Simulation summary

We ran LC-ωPBE on B<sub>2</sub>BaHfO<sub>6</sub> [R-3, no. 148] and found that its calculated band gap is 12.34 eV.
We ran HSE06 on FeO<sub>4</sub>Rb<sub>2</sub> [Cmcm, no. 63] (FM) and found that its largest spin moment on one atom is 1.559 μB.
We ran r2SCAN on MnRu8Pt2Pd [Amm2] (remark: not the ground state) and found that its calculated band gap is 0.00 eV.
We ran r2SCAN on Co<sub>5</sub>Ta<sub>3</sub> [Cmmm, no. 65] ([010] axis strained uniaxially by -3.6%) and found that its longest distance from Co to its first shell of neighbours is 2.729 Å and its mean transverse strain is 1.298 %.
When Ag<sub>4</sub>CuIn<sub>5</sub> [P3m1, no. 156] is calculated with OFR2, the calculated band gap is 0.00 eV.
We ran r2SCAN on InN<sub>8</sub>ScY<sub>6</sub> [P2/m, no. 10] ([100] axis strained uniaxially by -0.8%) and found that its hole mass (harmonic mean over directions) is 0.516 m_e, its energy relative to the unstrained cell is 0.869 meV/atom and its uniaxial stress, positive in tension is -2.318 GPa.
When AlPt<sub>7</sub> [Fm-3m, no. 225] (at 4 gigapascals) is calculated with LDA (remark: doubtful), the density of states within about 0.2 eV of the Fermi level is 1.023 states/eV per atom.
We ran LDA on CTi [Cmmm, no. 65] and found that its energy of formation is -0.13 eV per atom. As measured, CTi (Fm-3m) has a formation enthalpy of -184.6 kJ/mol (298 K).
When double perovskite La<sub>2</sub>LiNbO<sub>6</sub> is calculated with HSE06 (remark: doubtful), the mean electron mass is 2.16 electron masses.
We ran LC-ωPBE on KCdFBrCl [Pm] (Pm order with 43% unlike pairs) (remark: doubtful: it includes the strain energy of another functional's geometry) and found that its energy relative to the Pm order with 57% unlike pairs is 1.065 meV/atom.
When CN<sub>2</sub>Nd<sub>2</sub>O<sub>2</sub> [P-3m1, no. 164] is calculated with PBEsol, the net moment is 0.86 μB per atom.
We ran HSE06 on Cs<sub>2</sub>S<sub>2</sub>Se [Cmc2<sub>1</sub>, no. 36] ([001] axis strained uniaxially by -1%) and found that its longest distance from S to its first shell of neighbours is 2.214 Å.
We ran PBEsol on Ba<sub>2</sub>Bi<sub>2</sub>Zn [Ibam, no. 72] ([010] axis strained uniaxially by -2.4%) and found that its calculated band gap is 0.00 eV.
When CoFe<sub>6</sub> [R-3m, no. 166] is calculated with HSEsol, the net moment is 2.62 μB per atom.
We ran HSE06 on CsCoC4O4 [I-4] (-0.5% biaxial strain in the (001) plane) and found that its calculated band gap is 5.01 eV.
When Ni<sub>5</sub>Pr [P6/mmm, no. 191] (biaxially strained by +2.4% in the (0001) plane) is calculated with PBEsol+DMFT (remark: 4f levels left out), the calculated band gap is 0.00 eV. In experiments on unstrained Ni5Pr (hexagonal, P6/mmm), the band gap is 0 eV (a metal, no gap).
When Mg2Cd2HgTe5 [Cm] (-2% biaxial strain in the (001) plane) is calculated with TPSS, the calculated smallest direct gap is 1.123 eV.
When Be2Cd3SSe4 [I-4m2] (-1.5% biaxial strain in the (001) plane) is calculated with r2SCAN, the calculated smallest direct gap is 1.436 eV.
When La2CoPtC [P4/mmm] is calculated with MACE-MPA-0 (machine-learned potential), the elastic constant C44 is 8.53 GPa, the Poisson's ratio (Hill average) is 0.372, the longitudinal speed of sound in a polycrystal is 3.965 km/s, the transverse speed of sound in a polycrystal is 1.790 km/s and the elastic Debye temperature is 221.0 K.
We ran PET-OMat-S (machine-learned potential) on Ru5NiAl6 [Cmmm] and found that its volume is 13.3 Å³ per atom.
When CoFe<sub>3</sub>Pt<sub>4</sub> [I4/mmm, no. 139] is calculated with r2SCAN (remark: not the ground state), the Poisson's ratio (Hill average) is 0.318, the longitudinal speed of sound in a polycrystal is 4.699 km/s, the transverse speed of sound in a polycrystal is 2.427 km/s and the elastic Debye temperature is 337.2 K.
When KSnBi [P63mc] is calculated with LDA, the shear modulus (Hill average) is 13.98 GPa, the Young's modulus (Hill average) is 35.03 GPa, the elastic constant C11 is 48.12 GPa, the elastic constant C12 is 18.48 GPa, the elastic constant C13 is 14.28 GPa and the elastic constant C33 is 29.71 GPa.
When AsFS<sub>3</sub> [Pc, no. 7] is calculated with r2SCANh, the calculated smallest direct gap is 2.514 eV.
We ran rVV10 on C<sub>26</sub>H<sub>8</sub>F<sub>4</sub>N<sub>4</sub>S<sub>2</sub> [P2<sub>1</sub>/c, no. 14] (at 0.5 gigapascals) (remark: doubtful: the gap is so narrow that the bands may be inverted) and found that its hole mass (harmonic mean over directions) is 3.376 m_e.
When CdO<sub>3</sub>Zr [Pnma, no. 62] is calculated with SOGGA, the volume is 12.5 Å³ per atom.
We ran PBEsol on AsBiSc<sub>2</sub> [P4/mmm, no. 123] and found that its elastic Debye temperature is 294.0 K.
We ran BLYP on BaSrCo4O8 [P-3] and found that its calculated band gap is 0.00 eV.
We ran PET-OMat-S (machine-learned potential) on FeMnSi<sub>2</sub> [P4/mmm, no. 123] and found that its shear modulus (Hill average) is 101.7 GPa, its Young's modulus (Hill average) is 264.2 GPa, its elastic constant C11 is 356.4 GPa, its elastic constant C12 is 140.9 GPa, its elastic constant C13 is 157.8 GPa and its elastic constant C33 is 343.4 GPa.
When pyrochlore Ca<sub>2</sub>O<sub>7</sub>Ta<sub>2</sub> (biaxially strained by -1% in the (001) plane) is calculated with HSE06, the calculated smallest direct gap is 3.764 eV, the hole mass (harmonic mean over directions) is 1.674 m_e, the energy relative to the unstrained cell is 2.902 meV/atom and the mean in-plane stress, positive in tension is -3.347 GPa.
When C<sub>32</sub>H<sub>34</sub>N<sub>2</sub>O<sub>2</sub>S<sub>2</sub> [P-1, no. 2] (at 4.5 gigapascals) is calculated with r2SCAN+D3(BJ) (remark: doubtful), the mean electron mass is 1.60 electron masses.
We ran HSE03 on Pt5Si3 [Pbam] and found that its volume is 15.0 Å³ per atom.
We ran MACE-MPA-0 (machine-learned potential) on WIr2Co [Cmcm] (remark: without LO-TO splitting) and found that its top optical phonon is 240 cm⁻¹.